Simulation summary

a-Ga-Zn-O (cation ratio Ga:Zn = 1:1), O atom (bonded to 2 Ga and 1 Zn; 3.26 Å from the defect) at an O vacancy (charge 0; the missing O was bonded to 2 Ga and 1 Zn; nearest metals Ga at 1.4 Å, Zn at 1.9 Å, Ga at 2.0 Å, Ga at 3.3 Å and Ga at 3.4 Å) by r2SCAN (remark: not checked against measurements; a learned potential made the glass; with the core hole its sign may differ) -> O 1s XPS binding energy shift (initial-state approximation) referenced to the mean of all O sites in the defect-free film 0.19 eV, initial-state O 1s core-level binding energy shift relative to the same atom in the defect-free structure 0.06 eV
gas-phase reaction Rh(CH2CHCH2)3 + PH3 → Rh(CH2CHCH2)2(PH2) + CH3CHCH2 by ωB97M-V//ωB97X-D3(BJ) (remark: this method missed its lab check on transition metals' reaction enthalpies) -> ΔH_r(T = 298 K) -12.3 kJ mol⁻¹, reaction free energy ΔG at 100 °C and 1 bar -28.0 kJ mol⁻¹, reaction free energy ΔG at 200 °C and 1 bar -32.1 kJ mol⁻¹, reaction free energy ΔG at 300 °C and 1 bar -36.0 kJ mol⁻¹, reaction free energy ΔG at 400 °C and 1 bar -39.9 kJ mol⁻¹
monoclinic ZrO2 [P21/c], N on O's site next to N on O's site, charge -1, spin 1/2, on the O site with 4 Zr at a mean 2.21 Å and the O site with 4 Zr at a mean 2.21 Å, about Ci symmetry, nucleus: O with 4 Zr at 2.15 to 2.30 Å, 2.79 Å from the atom with the most spin, mean of 2 alike by HSE06 (remark: this charge is never the stable one; the sign means little, as η is near 1) -> e²qQ/h for ¹⁷O 0.66 MHz, electric field gradient asymmetry parameter 0.97
titanium disilicide (TiSi2) [Cmcm, No. 63], migration of the B interstitial, on the way B takes a site of Si and pushes that atom out, in the fastest direction, along [001] by RPBE + harmonic transition-state theory on rescaled r²SCAN geometries and vibrations (remark: not checked against measurements; one hop wasn't confirmed by a DFT saddle, so a barrier may be higher; most of the impurity would be trapped at vacancies, so a measured diffusivity would be lower; reaching this path from the most stable site may cost more) -> common logarithm of the diffusion constant in m² s⁻¹ at 100 °C -22.9, common logarithm of the diffusion constant in m² s⁻¹ at 400 °C -15.4, common logarithm of the diffusion constant in m² s⁻¹ at 800 °C -11.8, diffusion E_a (local Arrhenius slope, 400 °C) 1.26 eV, log₁₀ of the diffusivity prefactor in m²/s at 400 °C -6.0
Fe-for-Ti substitution complexed with V_O at a tetragonal PbTiO3 180° DW (wall plane (110)), with a and b clamped to SrTiO3, charge +1, defect at (0.5, 0.5, 0.5) and (0.5, 0.5, 0) of the non-polar parent's cell, one defect per 91 Å² of wall by LDA on r²SCAN+rVV10 geometries (remark: not checked against measurements; uncorrected for its images' field, which can attract the wall) -> absolute energy difference between the two domains 0.287 eV
diamond cubic silicon, Zn(Si)-Si(i) complex, net spin 0 μB at charge +2 and 1 μB at charge +1 by r²SCAN + one-dimensional multiphonon theory with HSE06 coupling (remark: it has rearranged away from the named sites; other routes probably dominate; such values missed their lab check badly, and real capture can be far faster) -> direct non-radiative multiphonon capture cross-section for holes at 300 K, defect initially in charge state +1 1e-19 cm²
bare Ag(111), ordered monolayer of the phosphonic acid C11H23O3P (R-PO(OH)2 → RPO3H* + ½ H2, R = undec-10-enyl), 3.97 molecules per nm², 2 per cell by rev-vdW-DF2 -> N_gauche in the tails 0 per cell, ⟨N_bonds⟩ (molecule–surface) 3 per molecule, mean bond length between adsorbate O and surface Ag 2.38 Å
rhombohedral perovskite lanthanum aluminate, Gd(Al) defect by r2SCAN -> Bader charge of the Gd atom in charge state 0 2.07 e
the aqueous cleavage of the Si-N bond of SiF3-NHSiH3 (a cluster model of silicon nitride) by HF2⁻, 1 further explicit water, etchant at 1 mol/L, associative path by ωB97M-V/C-PCM//B3LYP-D4 (remark: this method missed its lab check; with so few waters the barrier may be far off; ωB97M-V's Si-N barriers are far below those from measured etch rates) -> ΔG‡ at 25 °C (maximum rise in G from the reactants or any prior minimum) 36.7 kJ mol⁻¹, log₁₀(k_TST/s⁻¹) per bond (25 °C, [etchant] = 1 M) 6.4
zinc-blende SiGe [F-43m], interstitial O next to interstitial O, an ordered alloy, charge 0, Cs symmetry, local vibrational mode: the 5th highest of 7, mostly of atoms other than the defect's O and O by r2SCAN -> ¹⁶O → ¹⁸O isotope shift of the harmonic frequency (both defect O atoms substituted) -0.6 1/cm, isotopic shift Δν in the harmonic approximation (³⁰Si relative to ²⁸Si at a site 1.61 Å from the O of the defect) -11.8 1/cm
cleavage of the Si–O bond by aqueous H2PO4⁻ in the Si(OSiH3)(OH)F-OSiH3 cluster model of SiO2, 3 further explicit waters, etchant at 1 mol/L, associative path by ωB97M-V/SMD//B3LYP-D4 (remark: this method missed its lab check) -> ΔE‡_elec(gas) contribution to ΔG‡ (25 °C) 22.1 kJ mol⁻¹, continuum solvation term of the activation Gibbs energy ΔG‡ at 25 °C 20.0 kJ mol⁻¹, ΔZPE term of the free-energy barrier ΔG‡ at 25 °C -6.8 kJ mol⁻¹, thermal correction to ΔH‡ at 25 °C (ZPE not included) -2.7 kJ mol⁻¹, −TΔS contribution to ΔG‡ at 25 °C 7.2 kJ mol⁻¹
Mo(110) (clean), band of the rock of CH3 bonded to C (mixed with the wag of CH2 bonded to C and Zn; the 4th highest in wavenumber of 5 such; 2 modes per cell) at the reacting site after the step ZnEt2 → ZnEt* + Et*, 1.1 nm² cell by r²SCAN+rVV10 (remark: such values missed their lab check in r2SCAN+rVV10; the product may have lower forms) -> mean harmonic wavenumber weighted by IR intensity 937 1/cm, ω_harm (D in place of H) 688 1/cm
Si4O5N2 film on the Si(001) substrate, N atom (bonded to 3 Si at 1.72 to 1.77 Å; 3.8 Å from the defect's centre; 1.7 Å into the amorphous Si4O5N2 from the interface) at a Si dangling bond (backed by three Si, a model of the Pb1 centre) with added O (charge +1; 0.5 Å into the Si from the interface) in a stack by HSE06 ΔSCF (remark: atoms' shifts narrowly missed their lab check; one small model of the interface) -> XPS binding-energy shift of N 1s from the same atom's defect-free value 0.82 eV
gas-phase dissociation LaH(OiPr)2⁺ (rearranged) → LaH(OiPr)⁺ + OiPr by ωB97M-V//ωB97X-D3(BJ) (remark: not checked against measurements) -> 0 K dissociation energy 3.15 eV
tantalum (Ta) [Im-3m, No. 229], randomly distributed Ni_Ta substitutional defects, 12.0 per 100 lattice sites, atoms at rest, averaged over directions by LDA + Kubo-Greenwood on PBEsol geometries -> residual electrical resistivity 47.9 micro-ohm cm, specific residual resistivity of the defects ρ_0/c 4.0 μΩ cm per % of sites
amorphous 2:1:3 indium-gallium-zinc oxide, O atom (bonded to 2 Ga and 2 Zn; 3.99 Å from the defect) at an O vacancy holding one H (charge -1; as H on metal; the missing O was bonded to 2 In, 1 Ga and 1 Zn; nearest metals In at 1.8 Å, In at 2.2 Å, Ga at 2.4 Å, Zn at 2.8 Å and Zn at 3.4 Å) by r2SCAN (remark: not checked against measurements; a learned potential made the glass; it may ionize in a larger cell; metals trap two of the electrons, and in HSE06 such forms are almost never as stable as charge +1; includes a lasting rearrangement of the glass; without the cell's charged background, about 0.2 eV higher per unit of positive charge; with the core hole its sign may differ) -> O 1s XPS binding energy shift (initial-state approximation) referenced to the mean of all O sites in the defect-free film 0.38 eV, initial-state O 1s core-level binding energy shift relative to the same atom in the defect-free structure -0.19 eV
substitutional H on an O site in amorphous tin zinc oxide (Sn/Zn = 1/2), mean over sites by HSE06 (relaxed in HSE06) (remark: a learned potential made the glass; not checked against measurements) -> smallest single-jump barrier for metal-bonded H to form a hydroxyl group, charge state +1 1.01 eV, easiest single-hop barrier for hydrogen migration among the metal cations, charge state +1 1.77 eV
iridium (Ir) [Fm-3m, No. 225], migration of the Ar interstitial, under 1 bar of Ar, as if the solution stayed dilute and no compound formed by r²SCAN+rVV10 + harmonic transition-state theory on rescaled r²SCAN geometries and vibrations (remark: not checked against measurements; the small cell strains the interstitial, raising its energy; the small cell strains the saddle, raising its energy) -> common logarithm of the permeability coefficient in atoms per metre per second at 100 °C -212.8, common logarithm of the permeability coefficient in atoms per metre per second at 400 °C -111.0, common logarithm of the permeability coefficient in atoms per metre per second at 800 °C -63.8
clean Ge(100)-p(2×2) with buckled dimers, C atom (bonded to H and 2 C; one of 2 alike) of intact adsorbed MgCp2, coverage 0.78 per nm² by r²SCAN ΔSCF on r²SCAN+rVV10 geometries (remark: not checked against measurements; partly dissociated, with a bond stretched by over 18%; less sure, as electrons probably drifted into a level that the hole pulls down) -> ΔE_B(C 1s) relative to C bound to H, 2 C and Mg in the free Mg(C5H5)2 molecule -1.07 eV, final-state part of the C 1s XPS binding-energy shift relative to C bonded to H, 2 C and Mg in isolated MgCp2 -2.17 eV
α-alumina, C(O)-Y(Al) complex, charge 0, spin 1, about C1 symmetry by PBEsol on HSE06 geometries (remark: such values missed their lab check; not corrected for spin contamination; values under 150 MHz may be the supercell's) -> axial ZFS D_SS from the spin-spin interaction alone 18748 MHz, magnitude of the zero-field splitting parameter E (spin-spin contribution only) 106 MHz
quartz (silica) [P3221, No. 154], Ga(Si)-S(O) complex, charge +2, spin 1/2, about C1 symmetry, nucleus: O with 2 Si at 1.62 Å, 2.86 Å from the atom with the most spin by DD-PBE0 on HSE06 geometries -> isotropic hyperfine parameter a for ¹⁷O -14.6 MHz, uniaxial hyperfine constant b of the oxygen-17 nucleus (A∥ = a + 2b) -3.92 MHz, e²qQ/h for ¹⁷O -5.49 MHz, Voronoi spin population of the atom 0.027 electrons
Rh(CH2CHCH2)3* dissociation to Rh(CH2CHCH2)2(CH2CHCH)* + H* on CO/Rh(211) with 7.3 CO species/nm², 1.78 nm² cell by harmonic transition-state theory on r²SCAN+rVV10//rev-vdW-DF2 (remark: the same calculation in rev-vdW-DF2 missed its lab check on clean surfaces' barriers; an adsorbed state may be short-lived; the barrier may be too high, as the path starts above the reactants' lowest state; the slab's lower magnetic state isn't used; may be too fast, as any rise to the separated fragments isn't counted) -> 200 °C forward rate constant, log10(k/s⁻¹) 5.2, 300 °C forward rate constant, log10(k/s⁻¹) 6.4, 400 °C forward rate constant, log10(k/s⁻¹) 7.4
gaseous Ni(CO)3(NH3), name: amminetricarbonylnickel by binary-encounter-Bethe (BEB) theory on G0W0 levels//ωB97X-D3(BJ) (remark: not checked against measurements) -> electron-impact ionization rate constant (Maxwellian EEDF, T_e = 2 eV) 7.1e-16 m³/s, electron-impact ionization rate constant (Maxwellian EEDF, T_e = 3 eV) 4e-15 m³/s, electron-impact ionization rate constant (Maxwellian EEDF, T_e = 5 eV) 2.1e-14 m³/s, electron-impact ionization rate constant (Maxwellian EEDF, T_e = 10 eV) 1e-13 m³/s
fourth transition state in the aqueous oxidation of the Al-P bond of Al(OH)2(H2O)-PH2 (a cluster model of AlP) by H2O2, 3 further explicit waters, etchant at 1 mol/L, multistep oxidation; at this point: P-O forms, Al-P breaks, O-O breaks and H transfer by B3LYP-D4/C-PCM -> length of the Al–P bond to the leaving group 2.843 Å, magnitude of the imaginary vibrational frequency 564 1/cm
B diffusion along the Σ7 (321)[-111] symmetric tilt grain boundary in bcc W by r2SCAN (remark: this method missed its lab check) -> activation energy for diffusion along [-111] (including any defect formation energy) 0.89 eV, activation energy for diffusion along [1-45] (including any defect formation energy) 4.52 eV, activation energy difference relative to bulk diffusion, along the easiest direction -0.81 eV, activation energy in the easiest direction minus the bulk value, plus the segregation energy -4.35 eV
F diffusion along the Ir(111)/Ta-terminated WC-type TaN(0001) coincidence interface, matched at 16:13 surface cells, rotated by 13.9°, TaN strained by 2.7% and 2.7% by PBEsol (remark: the same calculation in r2SCAN missed its lab check; an idealized interface) -> activation energy for diffusion along [-101] (including any defect formation energy) 3.54 eV, activation energy for diffusion along [1-21] (including any defect formation energy) 3.54 eV
an N vacancy with added F near the interface of SiO2 on the polar faces of GaN, 3.9 Å into the GaN from interface 1, the Ga face, (0001), of GaN against SiO2 by r2SCAN (remark: one site in one model; a metastable level in HSE06; the same calculation in HSE06 missed its lab check) -> +2/+1 trap level above the GaN valence band edge 2.12 eV, +1/0 trap level above the GaN valence band edge 1.77 eV
glassy HfSiO4, reaction Si-O + CH3OH → Si-OCH3 + H-O of one molecule with one Si-O bond, at one 1.59 Å bond picked for a low product, with the attacked Si bonded to 4 O, and the leaving O to 1 Si and 1 Hf at an angle of 103° to the bond by transition-state theory on r²SCAN+rVV10 (remark: not checked against measurements; a learned potential made the glass; other bonds change too; includes the molecule's move from another atom, where it may react more easily; leaves out any barrier to the bond's final parting; no tunnelling or back reaction) -> common logarithm of the preexponential factor A in s⁻¹ (T = 25 °C, zero-point contribution included) 15.4, common logarithm of the preexponential factor A in s⁻¹ (T = 400 °C, zero-point contribution included) 14.3, common logarithm of the preexponential factor A in s⁻¹ (T = 900 °C, zero-point contribution included) 14.0
gaseous W(C6H6)(CO)3, from the crystal with space group P21/m, 2 formula units per primitive cell by rev-vdW-DF2 -> harmonic wavenumber of the lowest-frequency vibrational mode 5 1/cm
Al(N(CH3)2)2(Me-amd)/IrAl(110) (Al/Ir-terminated), Me-amd: N,N'-dimethylacetamidinate by rev-vdW-DF2 (remark: this method missed its lab check on binding energies) -> ΔG of adsorption at 400 °C and a pressure of 10 Pa, harmonic adsorbate model -0.12 eV
bilayer of GaSe-type Ga2SSe (S-Ga-Ga-Se from the bottom) with its upper layer shifted 5/6 of the cell's long diagonal from AbbA AbbA stacking, sites lettered from the bottom, anions in capitals, AbbA BccB is at 1/3 by r²SCAN+rVV10 (remark: not checked against measurements) -> ΔE_stack w.r.t. AbbA BccB 41.11 meV per unit cell, interlayer distance between facing atomic planes 3.621 Å, ΔV (top vacuum − bottom vacuum) 442.9 mV
gas-phase ion-pair formation e⁻ + Te(NH2)(OtBu) → Te(NH2)⁻ + OtBu⁺ (rearranged) + e⁻ by CCSD(T)//ωB97X-D3(BJ) (remark: not checked against measurements) -> 0 K thermochemical limit for the reaction 6.82 eV